Compound; Case; Method; Remark; Change in energy once the other metal atoms can change sites [eV]
(110)-oriented CoF2 surface; vacancy left by removing a top Co atom (originally bonded to 5 F) and 2 F, in-plane supercell area: 1.25 nm2; rev-vdW-DF2//r2SCAN+rVV10; "not checked against measurements; its electronic state is in doubt"; -0.46